First-principles data

With HSE, we obtain for the (11-20) surface of HfTiN2 in P63/mmc (4.6 Å film) (remark: doubtful: it includes the strain energy of another functional's geometry) a surface formation energy of 2.74 J m⁻².

With GGA-PBEsol, we obtain for As2 La1 Pd2 Sr1 in P-3m1 (remark: without LO-TO splitting) a highest optical phonon frequency at Γ of 219 1/cm.

Calculations on the Cd1 Li1 P1 Se4 (100) surface in I-4 (thickness t = 12.4 Å) with r²SCAN+D3(BJ) yield a surface formation energy of 0.38 J m⁻².

Calculations on Cr1 Ga3 Ti4 in I4/mmm with AM05 (remark: doubtful: it includes the strain energy of another functional's geometry) yield a heat of formation of -0.38 eV atom⁻¹.

Calculations on the Bi2 Ir1 (001) surface in C2/m (thickness t = 5.8 Å) with HSE (remark: doubtful: the cells may differ in a second way, such as a distortion that only some of them made, so their differences needn't come from the stated change) yield a WF of 4.21 eV.

Calculations on the (100) surface of Mg2Si in P4/nmm (4.1 Å film) with r²SCAN yield a WF of 3.08 eV.

With r²SCAN+D3(BJ), we obtain for Au1 La1 S2 in C2/m a volume per atom of 27.5 A^3/atom.

With HSEsol, we obtain for the Cu1 K2 S4 V1 (100) surface in Fddd (thickness t = 5.3 Å) a magnetization M of 0.12 μB per atom.